Simulation summary

According to DFT-r2SCAN, hexagonal V2AlC (vanadium aluminum carbide) (P63/mmc) (MAX-phase structure, in tension along [0001], other stresses relaxed) (remark: not checked against measurements) has a nominal tensile strain at the stress maximum of 20 %. At the DFT-PBEsol level, Mo3Si (Pm-3n) (Cr3Si-type structure, in tension along [110], other stresses relaxed) (remark: not checked against measurements; in r2SCAN an instability sets in before the peak) shows a nominal tensile strain at the stress maximum of 25 %. According to DFT-r2SCAN, cubic SiC (silicon carbide) (F-43m) (in tension along [211], other stresses relaxed) (remark: not checked against measurements) has a nominal tensile strain at the stress maximum of 17.5 %. At the DFT-PBEsol level, tetragonal NbP (niobium phosphide) (I41md) (NbAs-type structure, in tension along [001], other stresses relaxed) (remark: not checked against measurements) shows a nominal tensile strain at the stress maximum of 35 %. At the DFT-r2SCAN level, an ordered alloy with B on 1 of 8 Ga sites in GaAs (F-43m) (neutral Ga7BAs8 cell of symmetry F-43m, in tension along [111], other stresses relaxed) (remark: not checked against measurements; the structure may change to another form before the highest stress; the functionals may not fail in the same way; earlier instabilities weren't tested) shows a nominal tensile strain at the stress maximum of 17.5 % and a change in ideal tensile strength relative to the pure host of -14.4 %. At the RPBE level, cubic Pt (platinum) (Fm-3m) (in tension along [111], other stresses relaxed) (remark: not checked against measurements; sensitive to the electronic smearing; in r2SCAN an instability sets in before the peak) shows a nominal tensile strain at the stress maximum of 22.5 %. According to DFT-PBEsol, tetragonal MgF2 (magnesium fluoride) (P42/mnm) (rutile-type structure, in tension along [001], other stresses relaxed) (remark: not checked against measurements; in r2SCAN an instability sets in before the peak) has a nominal tensile strain at the stress maximum of 32.5 %. According to RPBE, orthorhombic Mo2C (dimolybdenum carbide) (Pbcn) (ζ-Fe2N-type structure, axes a < c < b, in tension along [010], other stresses relaxed) (remark: not checked against measurements; the functionals may not fail in the same way; in r2SCAN an instability sets in before the peak) has a nominal tensile strain at the stress maximum of 17.5 %. At the DFT-r2SCAN level, orthorhombic PdSi (palladium monosilicide) (Pnma) (MnP-type structure, axes b < a < c, in tension along [001], other stresses relaxed) (remark: not checked against measurements) shows a nominal tensile strain at the stress maximum of 15 %. According to DFT-PBEsol, W (Pm-3n) (A15 structure, in tension along [110], other stresses relaxed) (remark: not checked against measurements; in r2SCAN an instability sets in before the peak) has a nominal tensile strain at the stress maximum of 20 %. At the DFT-PBEsol level, hexagonal BeO (beryllium oxide) (P63mc) (wurtzite structure, in tension along [0001], other stresses relaxed) (remark: not checked against measurements) shows a nominal tensile strain at the stress maximum of 10.9 %. At the RPBE level, RuSi (Pm-3m) (in tension along [210], other stresses relaxed) (remark: not checked against measurements; in r2SCAN an instability sets in before the peak) shows a nominal tensile strain at the stress maximum of 17.5 %. According to DFT-PBEsol, NiSi2 (Fm-3m) (fluorite-type structure, in tension along [100], other stresses relaxed) (remark: not checked against measurements; in r2SCAN an instability sets in before the peak) has a nominal tensile strain at the stress maximum of 62.5 %. According to RPBE, Zr (P63/mmc) (in tension along [2-1-10], other stresses relaxed) (remark: not checked against measurements) has a nominal tensile strain at the stress maximum of 5.0 %.